Simulation summary

## C on Si's site near the interface of nitrided SiO2 on the polar faces of 4H-SiC, interface 2: nitrided SiO₂/4H-SiC(000-1), C face, depth into amorphous SiO₂: 1.9 Å, site coordination: 4 O
HSE results
remark: one site in one model; this method missed its lab check
effective correlation energy U (negative for negative-U behavior), charge state +1: 0.32 eV

## rupture of the silicon–oxygen bond of the low-k organosilicate model compound Si(CH₃)(OH)₂-OSiH₃ by HF in an aqueous medium, associative pathway, 2 additional explicit waters, etchant concentration 1 mol/L
ωB97M-V/SMD//B3LYP-D4 results
remark: this method missed its lab check; the change with temperature is unreliable
activation free energy at 80 °C (largest rise from the reactants or any earlier minimum): 80.7 kJ mol⁻¹
log10(k_Eyring/s⁻¹) per bond at 80 °C with 1 mol/L etchant: 0.9

## amorphous InGaZnO_x (In/Ga/Zn molar ratio 3/2/1), H atom (of a hydroxyl; nearest O at 1.027 and 1.48 Å; its O has Ga at 1.86 Å (which has 4 O), In at 2.21 Å (6 O)) at interstitial H (charge -1; as a hydroxyl; nearest metals Ga at 2.3 Å, Zn at 2.6 Å, In at 2.7 Å, Ga at 2.7 Å and Ga at 3.0 Å)
r²SCAN results
remark: such values missed their lab check, which had only other elements; a learned potential made the glass; it may ionize in a larger cell; metals trap two of the electrons, and in HSE06 such forms are almost never as stable as charge +1
nuclear quadrupole coupling constant C_Q of ²H: 0.139 MHz
electric field gradient asymmetry parameter: 0.10

## β-Si3N4(0001) with 6.0 Si-H and 6.0 NH per nm², etch step (*N)2(*NH)SiH + HF(g) + H2O(g) → (*N)(*NH)SiHF + *NH + H2O(g) (HF breaking the Si-N back bond (to *N), with H2O as the proton's relay), 1.50 nm² cell
transition-state theory on rev-vdW-DF2//r2SCAN+rVV10 results
remark: r2SCAN+rVV10 missed its lab check on barriers
log₁₀ of the surface reaction rate constant k (s⁻¹) from the adsorbed state at 25 °C: -3.0
log₁₀ of the surface reaction rate constant k (s⁻¹) from the adsorbed state at 250 °C: 3.6
log₁₀ of the surface reaction rate constant k (s⁻¹) from the adsorbed state at 600 °C: 7.2

## amorphous InGaZnO_x (In/Ga/Zn molar ratio 1/2/1), Ga atom (bonded to 5 O at 1.89 to 2.05 Å), undefected host, quenched structure no. 8
r2SCAN with semicore states results
remark: such values missed their lab check; a learned potential made the glass
NQCC C_Q for Ga-71: -10.9 MHz

## luzonite Ga₀.₇₅Al₀.₂₅As (P-43m, cubic), point defect O_As, alloy with an ordered atomic arrangement
r2SCAN with HSE06 band edges results
remark: this method missed its lab check
charge-state transition level (−/+) referenced to the VBM: 0.98 eV
charge-state transition level (−/+) under the CBM: 0.69 eV

## bixbyite-structure Y₂O₃(111) fluorinated to 3.1 F per nm², reaction Y* + F* + Ga(NMe2)3(g) → Y(NMe2)* + GaF(NMe2)2(g) at a top Y atom (originally bonded to 3 O and 3 F), 1.94 nm² surface cell
ωB97M-V//r2SCAN+rVV10 results
remark: not checked against measurements
ΔE_rxn for the ligand-uptake step: 1.29 eV

## c-boron nitride, V_B–O_N, charge +1, spin 3/2, about C3v symmetry, nucleus: B with 4 N at 1.53 to 1.57 Å, 1.53 Å from the atom with the most spin, mean of 6 alike
DD-PBE0 on HSE06 geometries results
remark: a state with opposed spins is lower; not HSE06's ground state
isotropic ¹¹B hyperfine coupling constant: -7.18 MHz
b(¹¹B) (A∥ = a + 2b): 1.10 MHz
¹¹B quadrupolar coupling constant CQ: 0.25 MHz
spin density integrated over the atom's Voronoi cell: -0.006 electrons

## GaP (gallium phosphide), point defect As_Ga, total magnetic moment 1 μB for q = +1 and 0 μB for q = 0
HISS results
remark: this method missed its lab check
charge-state transition level (0/+) referenced to the VBM: 1.44 eV
charge-state transition level (0/+) under the CBM: 1.10 eV

## GaN (gallium nitride), P_N–Ca_Ga, overall spin moment 0 μB when the defect charge is +3, 1 μB when it is +2, metastable arrangement when it is +3
DD-r2SCAN results
remark: it has rearranged away from the named sites; one charge is never the lowest (negative U); the same atoms are lower as another defect
configuration coordinate displacement ΔQ for the +3/+2 transition: 2.04 amu^½ Å
largest single-atom relaxation between charge states +3 and +2: 0.12 Å

## Al₃O₃N (amorphous), one triplet O2 molecule, at one cell's bottleneck, in a ring of 5 Al and 5 O atoms, centred 1.22 Å from the nearest atom of the undisturbed glass, closest contact O to O 1.98 Å
r2SCAN+rVV10 results
remark: not checked against measurements; a learned potential made the glass; bonds of the glass change; the search can miss sites where the gas takes an electron or reacts; for the intact gas, which may also react with the glass; the gas is partly an ion, which semilocal DFT favours; some of the gas's spin passes to the glass; a lower path may be missing
energy barrier for permeation from the gas phase to the highest saddle point on the most favourable path through the glass: 5.18 eV
percolation barrier for diffusion through the glass, measured from the deepest site: 4.20 eV
ZPVE contribution to the permeation energy barrier: 0.06 eV

## aqueous cleavage of the Si-C bond of SiF3-CH=CH2 (a cluster model of a low-k film, as made or after a plasma) by HF, associative pathway, 3 additional explicit waters, etchant concentration 1 mol/L
ωB97M-V/SMD//B3LYP-D4 results
remark: this method missed its lab check; in ωB97M-V/SMD it lies below a neighboring minimum, so is no barrier from that side
ΔG‡(TS1) vs. separated reactants (Si–F formation + H transfer, 25 °C): 32.1 kJ mol⁻¹

## clean Pd(100) surface, recoil ejection of Pd from the surface, E_recoil = 5.426 eV, directed along the outward normal, on the topmost Pd (8 Pd–Pd bonds to the slab), A_cell = 1.21 nm², T = 0 K, single run
r2SCAN molecular dynamics results
vertical rise Δz of Pd at 172.54 fs: 3.55 Å
vertical rise Δz of Pd at 220.54 fs: 4.04 Å

## zinc-blende Si₀.₅Ge₀.₅, Oᵢ–B_Ge, an ordered alloy, charge -1, Cs symmetry, local vibrational mode: the 10th highest of 11, in a phonon gap
r²SCAN results
squared amplitude of the normalized mass-weighted eigenvector on a Si atom 2.11 Å from the defect B: 0.28
mode KE fraction on one Si at 2.10 Å from defect B (higher of 2 values): 0.13
kinetic energy fraction of the mode localized on the smaller contributor of the 2 Si neighbors at 2.10 Å from the defect B: 0.12
fractional contribution of the defect's boron atom to the kinetic energy of the mode: 0.12
fractional contribution of the defect's oxygen atom to the kinetic energy of the mode: 0.02

## tetragonal CuAl₂ (copper dialuminide) (I4/mcm, tetragonal), platinum atoms randomly occupying copper lattice sites, 11.9 defects per 100 lattice sites, i.e. 36% of the Cu sublattice, static lattice, directionally averaged
LDA + Kubo-Greenwood on PBEsol geometries results
residual resistivity ρ0: 16.2 μΩ·cm
ρ_res/c (c = defect concentration): 1.4 μΩ cm per % of sites

## In-Zn-O in the amorphous phase (In:Zn at. ratio 1:5), metal with a share of the trapped electrons at an O vacancy (charge 0)
LAK ΔSCF on r2SCAN geometries results
remark: not checked against measurements; a learned potential made the glass; some sites may ionize in a larger cell; some sites include a lasting rearrangement of the glass
avg. ΔBE(In 3d) (11 In sites, vs. mean In BE of the defect-free film): -0.29 eV
lowest In 3d binding energy shift among 11 In sites with respect to the In average in the defect-free film: -1.03 eV
Eb(In 3d, highest of 11 In sites) − Eb(In 3d, defect-free film mean): 0.05 eV
1σ spread of the In 3d core-level binding-energy shift over 11 sites where that atom is In: 0.30 eV
average In 3d chemical shift for indium bonded to 3 O (5 sites, relative to the mean indium binding energy in the defect-free film): -0.15 eV
average In 3d chemical shift for indium bonded to 4 O (5 sites, relative to the mean indium binding energy in the defect-free film): -0.42 eV

## hydroxylated α-cristobalite SiO₂(101) with 4.9 single silanols per nm², reaction O-Ga(NMe2)2* + H → O-Ga(NMe2)* + HNMe2 (ligand's removal by a hydrogen atom; following O-H* + Ga(NMe2)3 → O-Ga(NMe2)2* + HNMe2; the grafted Ga is bonded to one O and one OH of the surface), 1.63 nm² surface cell
r2SCAN+rVV10 results
remark: not checked against measurements; the saddle may be that of another motion
activation barrier from the adsorbed state: 0.12 eV
transition state energy with respect to the isolated reactants: 0.01 eV
reverse reaction barrier relative to the adsorbed product state: 1.77 eV
overall activation energy, largest rise from any state to a later one, with desorption included: 0.96 eV

## third transition state in the aqueous cleavage of the Si-N bond of Si(OSiH3)3-NHSiH3 (a cluster model of silicon oxynitride) by H2PO4⁻, 3 further explicit waters, etchant at 1 mol/L, associative path; at this point: Si-N breaks
ωB97M-V/SMD//B3LYP-D4 results
Si-N Wiberg bond order (bond to the leaving group): 0.19
IAO-derived charge of the silicon center: 1.88 e
leaving N atom charge (IAO): -0.97 e

## interstitial H in amorphous In2O3 (in cells of 150 atoms), N = 150 atoms, sample 1, EF − E_CBM = 0, with respect to ½H₂
r²SCAN results
remark: a learned potential made the glass; the activation energy is too high, to judge by measurements on In-Ga-Zn oxides
E_f + Em (lowest formation energy, long-range migration barrier), q = +1: -0.49 eV

## BP (F-43m), in tension along [110], other stresses relaxed
RPBE results
tensile Cauchy stress σ at a strain of 1%: 3.55 GPa
tensile Cauchy stress σ at a strain of 2.5%: 8.51 GPa
tensile Cauchy stress σ at a strain of 5%: 15.8 GPa
tensile Cauchy stress σ at a strain of 7.5%: 22.0 GPa
tensile Cauchy stress σ at a strain of 10%: 27.2 GPa
tensile Cauchy stress σ at a strain of 12.5%: 31.4 GPa

## Mo6 cluster adsorbed on clean alpha-MoO₃(010), best structure from the search, no reaction with the substrate
r2SCAN+rVV10 results
remark: this method missed its lab check; an atom lies within the surface; includes a change of depth between the clusters; a larger cell may hold a lower, longer shape
splitting energy into 4-atom + 2-atom adsorbed clusters: -1.15 eV

## a free-standing (001) film of 8 cation layers cut from polar orthorhombic (Pca21) Hf0.5Zr0.5O2, polar axis c, Hf and Zr in alternate planes, bare, faces named by its polarization as cut
PBEsol on r2SCAN+rVV10 geometries results
remark: not checked against measurements; the film left that phase as it relaxed, and what it became depends on the search
surface excess energy per unit area relative to the parent crystal, averaged over both sides: 1.393 J m-2
energy measured from that of the bulk P21/c monoclinic structure: 343.2 meV per cation
vacuum level offset ΔE_vac (positive polar face minus negative polar face): 0.00 eV

## In-Ga-O in the amorphous phase (In:Ga at. ratio 1:5), O atom (bonded to 1 In and 2 Ga; 3.58 Å from the defect) at interstitial H (charge -1; as H on metal; nearest metals Ga at 1.9 Å, In at 1.9 Å, Ga at 3.0 Å, Ga at 3.2 Å and Ga at 3.5 Å)
LAK on r2SCAN geometries results
remark: such values missed their lab check; a learned potential made the glass; usually not the lowest form at this charge
C_Q (e²qQ/h) of ¹⁷O: 4.68 MHz

## amorphous InGaZnO₄ cooled from the melt at 270 K/ps, Ga atom (neighbours O at 1.91, 1.93, 2.05, 2.10 and 2.12 Å; H at 1.76 Å; nearest metal Ga at 2.99 Å; 1.76 Å from the defect) at an O vacancy with one H 3.6 Å away (charge -1; as H on metal; the missing O was bonded to 2 In and 1 Ga; the metals nearest to the vacant site are Zn at 1.5 Å, In at 1.9 Å, Zn at 2.1 Å, Zn at 2.6 Å and Ga at 3.0 Å)
LAK on r2SCAN geometries results
remark: such values missed their lab check; a learned potential made the glass; metals trap two of the electrons, and in HSE06 such forms are almost never as stable as charge +1; includes a lasting rearrangement of the glass
NQCC C_Q for Ga-71: 17.4 MHz
electric field gradient asymmetry parameter: 0.53

## amorphous InGaZnO_x (In/Ga/Zn molar ratio 1/4/1), Ga atom (bonded to 4 O; 3.61 Å from the defect) at an O vacancy (charge +2; the missing O was bonded to 2 Ga and 1 Zn; nearest metals Ga at 2.3 Å, Zn at 2.4 Å, Ga at 2.6 Å, Ga at 3.5 Å and Ga at 3.6 Å)
r²SCAN results
remark: not checked against measurements; a learned potential made the glass; without the cell's charged background, about 0.2 eV higher per unit of positive charge; with the core hole its sign may differ
Ga 1s XPS binding energy shift (initial-state approximation) referenced to the mean of all Ga sites in the defect-free film: -0.03 eV
Ga 1s BE shift (initial state only, same atom, defective minus pristine): -0.04 eV

## thermal ALD of Ni on Ni(111) from Ni(EtCp)2, then O2, then CH3OH, doses: 10 Pa for 2 s then 100 Pa for 10 s then 100 Pa for 10 s, with 5 s purges
a mean-field microkinetic model on r2SCAN+rVV10//rev-vdW-DF2 (worse than guessing on published processes) results
remark: this model missed its lab check; the model has no sink for the precursor's carbon, so any that stays limits growth; no sign that the precursor is stable; saturation is unsure, as dense layers rebuild the surface
high-temperature end of the ALD window for a scan from 50 to 400 °C: 400 °C

## amorphous InGaZnO_x (In/Ga/Zn molar ratio 3/1/2), In atom (neighbours O at 2.08, 2.13, 2.21, 2.30 and 2.30 Å; H at 2.09 Å; nearest metal Zn at 3.16 Å; 2.07 Å from the defect) at an O vacancy holding two H (charge 0; as two H on metals; the missing O was bonded to 4 In; nearest metals In at 2.1 Å, In at 2.2 Å, In at 2.5 Å, In at 2.5 Å and Ga at 3.6 Å)
HSE06 ΔSCF on r2SCAN geometries results
remark: not checked against measurements; a learned potential made the glass
In 3d BE shift vs. mean In BE of the defect-free film: 0.44 eV

## excess oxygen atom in a-W₂C, most stable position in a single cell, tungsten neighbors at 2.02, 2.05, 2.09 and 2.16 Å
r²SCAN results
remark: a most stable site has a host atom moved to another place, and a lower one may have been missed; a learned potential made the glass
AIM charge of O: -1.25 e
approximate volume change per added O atom: 6.9 Å^3
maximum host-atom displacement d_max (found for carbon): 2.49 Å

## wz-Al₀.₆₇Sc₀.₃₃N:Ca,Si with 2.08% Ca and 2.08% Si as percentages of all cation sites, 0 GPa, one Al₃₀Sc₁₆SiCaN₄₈ quasirandom supercell, spatially uniform +P to −P switching through P6_3/mmc
r²SCAN results
remark: not checked against measurements
ferroelectric switching barrier: 101.5 meV per formula unit
energy of the polarization-reversed state with respect to the starting state, for a fixed dopant arrangement: 9.8 meV per formula unit
Ps = ΔP/2 along the c axis: 111.1 μC/cm2

## hydroxylated anatase TiO₂ (001) facet with 4.7 singly coordinated OH groups per nm², surface O atom (bonded to 2 Ti, and to Si of the adsorbate; 1.1 Å below the adsorbate-free surface's top heavy atom) beside intact adsorbed trisilylamine, θ = 0.78 nm⁻²
PBEsol ΔSCF on r2SCAN+rVV10 geometries results
remark: its lab check passed, but had no case like this; the real surface's full reconstruction is left out
O 1s BE (vs. E_vac of the adsorbate-free surface, one-point calibration to experiment): 536.51 eV
O 1s chemical shift referenced to the substrate's own O 1s line: 0.83 eV

## reaction TiI4* + H* → TiI3* + HI* on Al-terminated γ-TiAl(110) precovered with 8.8 H per nm², surface cell area 1.37 nm²
harmonic transition-state theory on r2SCAN+rVV10//rev-vdW-DF2 results
remark: the same calculation in rev-vdW-DF2 missed its lab check on clean surfaces' barriers; the energy of spin polarization is rev-vdW-DF2's; the barrier may be too high, as the path starts above the reactants' lowest state; the layer rearranges into a higher form than its reference, and a lower one may exist; the path's real top is probably higher; only an estimate, as no saddle converged; the slab's lower magnetic state isn't used; may be too fast, as any rise to the separated fragments isn't counted
log10 of the forward rate coefficient in s⁻¹ per surface site at 200 °C, for unit coverages of the reactants: -16.9
log10 of the forward rate coefficient in s⁻¹ per surface site at 300 °C, for unit coverages of the reactants: -11.6
log10 of the forward rate coefficient in s⁻¹ per surface site at 400 °C, for unit coverages of the reactants: -7.8

## SiHOC(CH₃)(CHC(CH₃)(O)) surface species on Ir(100)
r2SCAN+rVV10//rev-vdW-DF2 results
remark: the same calculation in rev-vdW-DF2 missed its lab check
formation energy (gas-phase reference states: CH₄, H₂O, SiH₄, H₂): 1.25 eV